crystal & system & method & result \\
\hline
the third transition state in the aqueous cleavage of the Ge-Ge bond of Ge(OGeH3)2(GeH3)-GeH3 (a cluster model of germanium under its native oxide) by HF & 3 further explicit waters, etchant at 1 mol/L, associative path; at this point: H transfer & ωB97M-V/SMD//B3LYP-D4 & central Ge atomic charge (IAO) 1.37 e; partial charge on the leaving germanium from intrinsic atomic orbital analysis -0.19 e \\
intermediate in the aqueous cleavage of the Ge-Ge bond of Ge(OGeH3)(GeH3)2-GeH3 (a cluster model of germanium under its native oxide) by HF & 3 further explicit waters, etchant at 1 mol/L, direct path with no adduct; at this point: with the bond broken and a new group on the center & ωB97M-V/SMD//B3LYP-D4 & central Ge atomic charge (IAO) 0.94 e; partial charge on the leaving germanium from intrinsic atomic orbital analysis -0.30 e; Wiberg bond index (WBI) for the new Ge-F bond 0.58 \\
second intermediate in the aqueous cleavage of the Ge-Ge bond of Ge(OH)2F-GeH3 (a cluster model of germanium) by OH⁻ & 3 further explicit waters, etchant at 1 mol/L, associative path; at this point: with the bond broken and a new group on the center & ωB97M-V/SMD//B3LYP-D4 & central Ge atomic charge (IAO) 1.83 e; partial charge on the leaving germanium from intrinsic atomic orbital analysis -0.37 e \\
GeH2(OH)-SiH3 cluster (model of SiGe) at the intermediate of its aqueous Ge-Si bond cleavage by water with help from H3PO4 & 3 further explicit waters, etchant at 1 mol/L, direct path with no adduct; at this point: with the bond broken and a new group on the center & ωB97M-V/SMD//B3LYP-D4 & central Ge atomic charge (IAO) 1.19 e; partial charge on the leaving silicon from intrinsic atomic orbital analysis -0.17 e \\
the second intermediate in the aqueous oxidation of the Ge-Si bond of Ge(OSiH3)2(SiH3)-SiH3 (a cluster model of SiGe under its native oxide) by H2O2 & 3 further explicit waters, etchant at 1 mol/L, multistep oxidation; at this point: with the bond broken and nothing in its place & ωB97M-V/SMD//B3LYP-D4 & central Ge atomic charge (IAO) 0.40 e; partial charge on the leaving silicon from intrinsic atomic orbital analysis 1.01 e \\
third transition state in the aqueous cleavage of the Ge-Ge bond of GeH(GeH3)(OH)-GeH3 (a cluster model of germanium) by NH2O⁻ & 3 further explicit waters, etchant at 1 mol/L, associative path; at this point: H transfer & ωB97M-V/SMD//B3LYP-D4 & central Ge atomic charge (IAO) 1.02 e; partial charge on the leaving germanium from intrinsic atomic orbital analysis -0.08 e \\
intermediate in the aqueous cleavage of the Ge-H bond of GeH(SiH3)2-H (a cluster model of SiGe) by OH⁻ with N(CH3)4⁺ & 3 further explicit waters, etchant at 1 mol/L, its parts already together, direct path with no adduct; at this point: with the bond broken and a new group on the center & ωB97M-V/SMD//B3LYP-D4 & central Ge atomic charge (IAO) 0.47 e; partial charge on the leaving hydrogen from intrinsic atomic orbital analysis -0.58 e; Wiberg bond index (WBI) for the new Ge-O bond 0.75 \\